According to r2SCAN, NiPd6Sn in P4/mmm has a maximum spin moment within an atomic sphere of 1.23 Bohr magnetons.
According to r2SCAN+U, CaMn2O4 in P-1 has a maximum spin moment within an atomic sphere of 3.27 Bohr magnetons. When CaMn2O4 (orthorhombic, Pbcm) is measured, the ordered moment is 3.6 μB (for Mn, 4.2 K).
According to r2SCAN, YbPt in Pnma has a maximum spin moment within an atomic sphere of 0.41 Bohr magnetons and an energy of the lowest competing magnetic order relative to the lowest altermagnetic order of -0.3 meV per magnetic atom.
At the r2SCAN level, Li3OsO4 in P2/c shows a maximum spin moment within an atomic sphere of 1.24 Bohr magnetons.
At the r2SCAN+rVV10 level, Cs3ThPu2Te6 in C2/m shows a maximum spin moment within an atomic sphere of 5.27 Bohr magnetons.
According to r2SCAN+rVV10, K2CaPaSe4 in P2/m has a maximum spin moment within an atomic sphere of 0.98 Bohr magnetons.
At the r2SCAN level, MgCoCrS4 in Imma shows a maximum spin moment within an atomic sphere of 2.73 Bohr magnetons and an energy of the lowest competing magnetic order relative to the lowest altermagnetic order of -31 meV per magnetic atom.
According to r2SCAN+rVV10, Mn3Sb4(N2H4)2(OH)2S8 in P-1 has a maximum spin moment within an atomic sphere of 4.13 Bohr magnetons.